{"compound": "Mg-Rh-Au-Zn compound MgRhAuZn", "space_group": "F-43m, No. 216", "method": "r2SCAN meta-GGA", "energy of formation [eV/atom]": -0.46}
{"compound": "Na3Sc3CrO8 (sodium scandium chromium oxide)", "space_group": "R-3m, No. 166", "method": "r²SCAN+U", "energy of formation [eV/atom]": -2.94}
{"compound": "Sc3Rh4Cu", "space_group": "R-3m", "method": "r2SCAN meta-GGA", "energy of formation [eV/atom]": -0.84}
{"compound": "Ta-Nb-V compound TaNb4V", "space_group": "P-3m1, No. 164", "method": "r2SCAN meta-GGA", "energy of formation [eV/atom]": 0.02}